Calculated properties

- Zr2AuAg (I4/mmm), Cd substituting for Ag, 1 in 8: r2SCAN density of states within about 0.4 eV of the Fermi energy 0.927 states/eV per atom
- AgGaTe2 (#14), (100) surface, 7.6 Å thin film: BEEF-vdW EA 3.66 eV
- ScAuGa (P63/mmc), neutral Au-on-Ga antisite, 36-atom cell: r2SCAN density of states within about 0.4 eV of the Fermi energy 0.462 states/eV per atom
- Ca5LaAg4Ga2 (#123), mid pair: r2SCAN shortest La···La pair distance d_min 5.190 angstrom